Compound & Space group & System & Functional & HSE06 acceptor ionisation energy of the defect, measured from the top of the valence band [eV] & Depth of the deepest CTL from the closest band edge (HSE06 hybrid functional) [eV] \\
\hline
LiCu3SiS4 & Pnma & P on S's site & the study of a defect in HSE06 (on r²SCAN+rVV10's structures) & 0.39 & 0.39 \\
NaAlS$_{2}$ & P6$_{3}$mc & P substitutional on S (PS) & the study of a defect in HSE06 (on r²SCAN+rVV10's structures) & 0.37 & 0.37 \\
Cu$_{2}$Si$_{2}$S$_{5}$ & C2 & P substitutional on S (PS) & the study of a defect in HSE06 (on r²SCAN+rVV10's structures) & 0.79 & 0.79 \\